Calculated properties

PET-MAD-S 1.6+D3(BJ) (machine-learned potential) run on CuAu-ordered InGaSb2 (space group P-4m2) finished: average volume per atom = 31.4 Å3/atom
r2SCAN+rVV10 run on LuBa2Cu3O6 (space group P4/mmm), neutral O vacancy (5-fold site), 48-atom cell, from the pure elements (remark: doubtful: it includes the strain energy of another functional's geometry) finished: energy of formation = 4.61 eV
PET-OMat-S (machine-learned potential) run on rock-salt PbTe (space group Fm-3m), neutral Te vacancy, 32-atom cell, Te-rich finished: energy of formation = 1.85 eV
PET-OMAD-S+D3(BJ) (machine-learned potential) run on LiBO2 (space group I-42d), (110) surface, 4.5 Å film finished: E_surf = 1.23 J/m²